Simulation summary

Calculations on the reaction Ru(EtCp)(dmpd)* + H* → Ru(dmpd)* + EtCpH* on Ru(10-11) (EtCpH: 1-ethylcyclopentadiene, dmpd: 2,4-dimethylpentadienyl) with r2SCAN+rVV10//rev-vdW-DF2 (remark: this method puts whole depositions too far uphill) yield an energy of reaction with all species adsorbed separately of -3.04 eV.
With RPBE//rev-vdW-DF2, we obtain for Ir(CH$_2$CHCH$_2$)* + H* -> Ir* + CH$_3$CHCH$_2$* on iridium(100) (remark: this method puts whole depositions too far uphill) an energy of reaction with all species adsorbed separately of 0.41 eV.
Calculations on the AlI$_2$* → AlI* + I* step on Al-terminated D0₂₃-ZrAl$_3$(110) with rev-vdW-DF2 (remark: this method puts whole depositions too far uphill) yield an energy of reaction with all species adsorbed separately of 0.06 eV.
Calculations on conversion of the ring species cyclo[CH(O)CH$_2$CH$_2$CHCHCH$_2$CH$_2$CH]* to cyclo[CCH(O)CH$_2$CH$_2$CHCHCH$_2$CH$_2$]* with release of H* onto Rh(100) with rev-vdW-DF2 (remark: not checked against measurements) yield an energy of reaction with all species adsorbed separately of -0.66 eV.